Simulation summary

Compound & Space group & Case & Method & Remark & Result \\
\hline
decomposition of surface-bound CH2CCHC to surface-bound CHCCHC and hydrogen adatom on Rh(100) & - & - & rev-vdW-DF2 & not checked against measurements & surface reaction energy ΔE, each adsorbate in its own cell -0.41 eV \\
amorphous In-Zn oxide (In:Zn = 1:1) & - & In atom (bonded to 5 O and 1 H; to 6 O without the defect; 2.44 Å from the defect) at an O vacancy with one H 4.2 Å away (charge +1; as H on metal; the missing O was bonded to 3 In and 1 Zn; the metals nearest to the vacant site are In at 2.0 Å, In at 2.3 Å, In at 2.5 Å, Zn at 2.6 Å and Zn at 2.6 Å) & r2SCAN & not checked against measurements; a learned potential made the glass; without the cell's charged background, about 0.2 eV higher per unit of positive charge; with the core hole its sign may differ & In 1s binding energy shift in the initial-state approximation, relative to the In mean in the pristine film 0.52 eV; defect-induced initial-state shift in the In 1s binding energy of the same atom 0.50 eV \\
a single Cu adatom on Ag(111) under 1.5% of biaxial tension & - & - & PBEsol & not checked against measurements & surface migration energy by the hopping mechanism, easiest direction 0.091 eV \\
Co/Si-terminated CoSi2(110) with adsorbed SiHF3 & - & - & rev-vdW-DF2 & - & ΔE_ZPE,ads 0.02 eV; adsorbate net charge from Bader charge analysis -0.05 e; ΔWF on adsorption, 1.21 nm² per adsorbate 0.14 eV; maximum harmonic vibrational wavenumber of the adsorbate 2290 1/cm \\
superlattice of alternating (110) layers of perovskite SrTiO3 and CaTiO3 & - & alternating 2 and 2 cation layers, zero stress, P-1, pseudocubic a ≤ b, monodomain at 0 K, clamped & r2SCAN+rVV10 with PBEsol's Born charges and ε∞ & this method missed its lab check; omits the quantum motion that keeps real SrTiO3 non-polar & relative permittivity perpendicular to the layers, evaluated between ±1 MV/cm 234; ΔP_⊥ at an out-of-plane field of 1 MV/cm 20.65 μC/cm²; energy stored per unit volume at 1 MV/cm along the layer normal 6.86 J/cm³ \\
In-Zn-O in the amorphous phase (In:Zn at. ratio 1:5) & - & O atom (bonded to 4 Zn; 2.61 Å from the defect) at an O vacancy with one H 2.6 Å away (charge +1; as H on metal; the missing O was bonded to 1 In and 3 Zn; the metals nearest to the vacant site are Zn at 2.4 Å, Zn at 2.6 Å, Zn at 2.7 Å, In at 2.9 Å and Zn at 3.1 Å) & r2SCAN & not checked against measurements; a learned potential made the glass; includes a lasting rearrangement of the glass; without the cell's charged background, about 0.2 eV higher per unit of positive charge; with the core hole its sign may differ & O 1s binding energy shift in the initial-state approximation, relative to the O mean in the pristine film 0.09 eV; defect-induced initial-state shift in the O 1s binding energy of the same atom 0.29 eV \\
monoclinic HfO2 & P21/c & Os on Hf's site, charge +3, spin 1/2, about C1 symmetry, nucleus: O with 1 Os at 1.84 Å and 2 Hf at 2.31 Å, 1.84 Å from the atom with the most spin & PBEsol on HSE06 geometries & - & ¹⁷O isotropic hyperfine coupling constant -2.99 MHz; ¹⁷O dipolar hyperfine coupling T (A∥ = a_iso + 2T) -15.3 MHz; electric quadrupole interaction constant eQV_zz/h of O-17 -5.02 MHz; net unpaired spin inside the atomic Voronoi polyhedron 0.093 electrons \\
amorphous Al2O3 with 7.2 OH per nm² & - & band of the O-H stretch of hydrogen-bonded OH bonded to two Al (the higher in wavenumber of 2 such; one mode per cell), 1.1 nm² cell & r2SCAN+rVV10 & not checked against measurements; one small patch, and a learned potential made the glass & infrared band strength per cell for out-of-plane polarisation 72 km/mol \\
gaseous i-C3F7OCH3 & - & name: heptafluoroisopropyl methyl ether & binary-encounter-Bethe (BEB) theory on G0W0 levels//ωB97X-D3(BJ) & not checked against measurements & total cross section for ionization by electron impact at 15 eV 0.259 Å²; total cross section for ionization by electron impact at 20 eV 2.09 Å²; total cross section for ionization by electron impact at 30 eV 7.05 Å²; total cross section for ionization by electron impact at 50 eV 12.8 Å²; total cross section for ionization by electron impact at 70 eV 15.3 Å²; total cross section for ionization by electron impact at 100 eV 16.5 Å² \\
sinoite (disilicon dinitride oxide) & - & substitutional Bi on the Si site, charge -2, spin 1/2, about C1 symmetry, nucleus: O with 2 Si at 1.64 Å, 2.82 Å from the atom with the most spin & r2SCAN on HSE06 geometries & this charge is never the stable one; in a test radical the isotropic part was over 25% off the all-electron value & ¹⁷O isotropic hyperfine coupling constant -5.25 MHz; ¹⁷O dipolar hyperfine coupling T (A∥ = a_iso + 2T) -1.54 MHz \\
α-cristobalite SiO2(101) slab with 4.9 single Si–OH groups per square nanometer of surface & - & reaction La-O-H* + InMe3 → La-O-InMe2* + CH4 (next cycle's ligand exchange; following O-H* + LaCp3 → O-La(C5H5)2* + CpH and then O-La(C5H5)2* + H2O → O-La(C5H5)(OH)* + CpH and then O-La(C5H5)(OH)* + H2O → O-La(OH)2* + CpH; the grafted La is bonded to two O and two OH of the surface), A_cell = 1.63 nm² & rev-vdW-DF2//r2SCAN+rVV10 & r2SCAN+rVV10 missed its lab check on barriers; a higher saddle may lie on the way; the reference surface relaxed to a lower form; the starting fragment isn't quite the equation's & activation energy E_a measured from the adsorbed state 0.82 eV; E_TS relative to the separated reactants -0.19 eV; reverse activation barrier E_a,r with respect to the adsorbed products 1.61 eV \\
the gas-phase reaction AlMeCl2(NMe3) → AlMeCl2 + NMe3 & - & - & a collision-limit estimate on ωB97M(2)//PBE0-D3(BJ) & not checked against measurements & log10(k∞,max/s⁻¹) at 200 °C 1.9; log10(k∞,max/s⁻¹) at 300 °C 4.9; log10(k∞,max/s⁻¹) at 400 °C 6.9 \\